## interstitial oxygen near the interface between amorphous Al2O3 and the underlying amorphous InGa3Zn2O8, 0.9 Å into the amorphous InGa3Zn2O8 from interface 2, bonded to 1 Al + 1 Ga + 1 O at charge +2, bonded to 1 Ga + 1 In + 1 Zn at charge -2
TASK results
remark: one site in one model; one charge is only metastable; the glass itself may hold the carrier; the same calculation in HSE06 missed its lab check
transition level above valence band of amorphous InGa3Zn2O8 (+2/+1): -0.52 eV
transition level above valence band of amorphous InGa3Zn2O8 (+2/0): -0.29 eV
transition level above valence band of amorphous InGa3Zn2O8 (+1/0): -0.06 eV